{"compound": "barium hexathiohypodiphosphate", "space_group": "P21/c", "method": "DD-r2SCANH with spin-orbit coupling", "excess of the smallest direct bandgap over the fundamental bandgap at the DD-r2SCANH level [eV]": 0.00}
{"compound": "(3 3 1) Ga8SbAs7 surface", "space_group": "F-43m", "method": "r2SCAN", "remark": "may be polar", "surface formation energy [J/m2]": 0.8}
{"compound": "(2 1 0) GeAs4S8 surface", "space_group": "F-43m", "method": "r2SCAN+rVV10", "ionization potential (IP) [eV]": 5.5}
{"compound": "GaMoO4", "space_group": "I41md", "method": "r2SCAN+U+rVV10 (on a learned potential's structures, which DFT didn't relax again where its forces were small, with any size correction from that potential's own relaxations)", "migration energy for vacancy-mediated O diffusion along the most favorable pathway [eV]": 1.05}
{"compound": "Y2Co2Cu", "space_group": "Immm", "method": "r2SCAN", "calculated electronic band gap [eV]": 0.0}
{"compound": "(10-11) Lu2CTe surface", "space_group": "P63/mmc", "method": "r2SCAN+rVV10", "surface formation energy [J/m2]": 1.3}
{"compound": "ErAgW2O8", "space_group": "C2/m", "method": "r2SCAN", "ΔE_f [eV atom⁻¹]": -2.5}
{"compound": "HfIrCu", "space_group": "Imma", "method": "r2SCAN", "bulk modulus B [GPa]": 215}
{"compound": "LaNb3O9", "space_group": "C2/m", "method": "HSE06", "density ρ [g/cm³]": 5.14, "decomposition energy (negative if stable) [meV/atom]": 18}
{"compound": "V5Si4", "space_group": "Pnma", "system": "(001) surface", "method": "r2SCAN", "surface formation energy [J/m2]": 2.2}
{"compound": "Cs3LaF6", "space_group": "C2/m", "method": "r2SCAN", "ΔE_f [eV atom⁻¹]": -3.5}
{"compound": "Ba2Mn2Bi2O", "space_group": "P63/mmc", "method": "r2SCAN", "bulk modulus B [GPa]": 42}
{"compound": "BaSr2In6O12", "space_group": "P-6", "method": "HSE06", "net magnetization [μB/atom]": 0.0}
{"compound": "AgHg2InSe4", "space_group": "Cm", "method": "HSE06", "calculated minimum direct energy gap [eV]": 0.23, "bandgap calculated with spin–orbit coupling (SOC) [eV]": 0.20}
{"compound": "alpha-Ga4GeO8", "space_group": "C2/m", "method": "an optimally tuned hybrid (PBE-based, with a spin-orbit correction)", "offset of the lowest direct gap above the band gap, calculated with the optimally tuned hybrid [eV]": 0.02}
{"compound": "calcium tetraborate", "space_group": "Pmn21", "method": "HSE06", "calculated electronic band gap [eV]": 8.5}
{"compound": "Dy2PdZn16", "space_group": "R3m", "method": "r2SCAN", "remark": "4f moments left out", "net magnetization [μB/atom]": 0.0}
{"compound": "tetragonal dimanganese antimonide", "space_group": "P4/nmm", "method": "r2SCAN", "Young modulus [GPa]": 50}
{"compound": "InNb2S4", "space_group": "Imm2", "method": "r2SCAN+rVV10", "ΔE_f [eV atom⁻¹]": -1.1}
{"compound": "nickel monosilicide", "space_group": "Pmmn", "system": "Zn at infinite dilution", "method": "r2SCAN", "enthalpy of solution of Zn [eV]": -0.05, "dissolution energy of zinc at saturation [eV]": 0.24, "misfit volume of Zn [Å^3]": 1.2}
{"compound": "erbium hafnate pyrochlore", "method": "HSE06", "remark": "4f levels left out", "calculated electronic band gap [eV]": 4.5}
{"compound": "BaSr3O4", "space_group": "Pm-3m", "system": "N on O's site", "method": "the study of a defect (r2SCAN, against HSE06's band edges)", "defect formation enthalpy at mid-gap E_F under the growth conditions most favourable to the defect [eV]": 0.92}
{"compound": "La36TaW5O72", "space_group": "P-1", "method": "r2SCAN", "density ρ [g/cm³]": 6.59, "decomposition energy (negative if stable) [meV/atom]": 8, "cohesive energy per atom [eV atom⁻¹]": 6.96, "total density of states (TDOS) at E_F [per eV per atom]": 0.22}
{"compound": "(01-11) α-tantalum hemicarbide surface", "space_group": "P-3m1", "method": "r2SCAN", "remark": "on (01−11), next to Ta", "H2 dissociation barrier relative to the adsorbed molecule at the r2SCAN level [eV]": 0.08, "E_ads(dissociated H2, adjacent fragments, r2SCAN) [eV]": -0.81, "E_TS(H2 dissociation, r²SCAN) [eV]": -0.18}